formula; system; method; remark; result
InGaZnO4 (amorphous, low density, 5.24 g/cm³); "In atom (neighbours O at 2.07, 2.08, 2.16 and 2.18 Å; nearest metal In at 3.15 Å; 1.9 Å from the defect) at an O vacancy (charge +1; the missing O was bonded to 2 In and 1 Ga; nearest metals In at 1.9 Å, In at 2.0 Å, Ga at 2.1 Å, Ga at 2.9 Å and In at 3.5 Å)"; HSE06 on r2SCAN geometries; "a learned potential made the glass; this form is never the stable one in HSE06"; "spin-up minus spin-down s-electron count in the atomic PAW sphere 0.041 electrons; p contribution to the atom's net spin in its projector augmented-wave (PAW) sphere 0.047 electrons; d spin density integrated over the atom's PAW sphere 0.016 electrons"
amorphous Ga2O3 (a-Ga2O3); "Ga atom (neighbours O at 1.88, 1.88, 1.91, 2.02 and 2.12 Å; nearest metal Ga at 2.98 Å; 2.51 Å from the defect) at interstitial H (charge 0; as H on metal; nearest metals Ga at 1.8 Å, Ga at 2.5 Å, Ga at 2.5 Å, Ga at 2.8 Å and Ga at 3.0 Å)"; LAK on r2SCAN geometries; "a learned potential made the glass; this form is never the stable one in HSE06"; "spin-up minus spin-down s-electron count in the atomic PAW sphere -0.002 electrons; p contribution to the atom's net spin in its projector augmented-wave (PAW) sphere -0.003 electrons; d spin density integrated over the atom's PAW sphere 0.000 electrons"
amorphous In-Ga oxide (In:Ga = 1:2); "O atom (neighbours Ga at 1.82 Å (which has 3 O), Ga at 1.90 Å (6 O), In at 2.16 Å (6 O); 3.12 Å from the defect) at an O vacancy (charge +1; the missing O was bonded to 2 In and 2 Ga; nearest metals Ga at 1.7 Å, In at 2.0 Å, In at 2.4 Å, Ga at 2.5 Å and Ga at 3.4 Å)"; HSE06 on r2SCAN geometries; "a learned potential made the glass; this form is never the stable one in HSE06"; "spin-up minus spin-down s-electron count in the atomic PAW sphere 0.003 electrons; p contribution to the atom's net spin in its projector augmented-wave (PAW) sphere 0.043 electrons"
amorphous gallium-zinc oxide (1:5 Ga:Zn); "Zn atom (neighbours O at 1.95, 1.96, 1.98 and 2.12 Å; nearest metal Zn at 2.75 Å; 2.27 Å from the defect) at an O vacancy (charge +1; the missing O was bonded to 1 Ga and 3 Zn; nearest metals Ga at 1.8 Å, Zn at 2.3 Å, Zn at 2.3 Å, Zn at 2.4 Å and Zn at 3.5 Å)"; r2SCAN; "a learned potential made the glass; this form is never the stable one in HSE06"; "spin-up minus spin-down s-electron count in the atomic PAW sphere -0.001 electrons; p contribution to the atom's net spin in its projector augmented-wave (PAW) sphere 0.001 electrons; d spin density integrated over the atom's PAW sphere 0.008 electrons"
amorphous In-Ga-Zn oxide (In:Ga:Zn = 1:3:6); "In atom (neighbours O at 2.05, 2.12, 2.15, 2.25 and 2.27 Å; nearest metal Zn at 3.01 Å; 2.6 Å from the defect) at an O vacancy (charge +1; the missing O was bonded to 3 In and 1 Zn; nearest metals In at 2.3 Å, Zn at 2.5 Å, In at 2.5 Å, In at 2.6 Å and In at 3.0 Å)"; HSE06 on r2SCAN geometries; "a learned potential made the glass; it may ionize in a larger cell; this form is never the stable one in HSE06"; "spin-up minus spin-down s-electron count in the atomic PAW sphere 0.014 electrons; p contribution to the atom's net spin in its projector augmented-wave (PAW) sphere 0.004 electrons; d spin density integrated over the atom's PAW sphere 0.001 electrons"
amorphous In-Ga oxide (In:Ga = 1:1); "H atom (neighbours Ga at 1.61 Å (which has 3 O), Ga at 2.00 Å (5 O); nearest O at 2.53 and 2.54 Å) at an O vacancy holding one H (charge 0; as H on metal; the missing O was bonded to 3 Ga; nearest metals Ga at 1.8 Å, In at 2.0 Å, Ga at 2.7 Å, Ga at 3.3 Å and Ga at 3.4 Å)"; HSE06 on r2SCAN geometries; "a learned potential made the glass; this form is never the stable one in HSE06"; spin-up minus spin-down s-electron count in the atomic PAW sphere 0.008 electrons